First-principles data

- Co3TeI7 (P1): r2SCAN+U+rVV10 shifted to the HSE06 gap refractive index at 589 nm in a direction 46° from the a axis 2.39, refractive index at 589 nm in a direction 44° from the a axis 2.40, principal index of refraction at λ = 589 nm with vibration direction 41° from c 2.63
- Sn2GeS4 (Cm): r2SCAN+rVV10 shifted to the HSE06 gap refractive index at 589 nm in a direction 18° from the a axis 2.86, real part of the refractive index for E ∥ b at 589 nm 3.33, principal index of refraction at λ = 589 nm with vibration direction 47° from c 4.52
- Br2FTlV (P4/mmm): r2SCAN+U+rVV10 shifted to the HSE06 gap ordinary refractive index at 589 nm 2.20, refractive index n_c at 589 nm 2.12
- PbRb2Se4Sn2 (C2/m): r2SCAN+rVV10 shifted to the HSE06 gap principal index of refraction at λ = 589 nm with vibration direction 16° from c 2.85, real part of the refractive index for E ∥ b at 589 nm 3.67, refractive index at 589 nm in a direction 13° from the a axis 2.95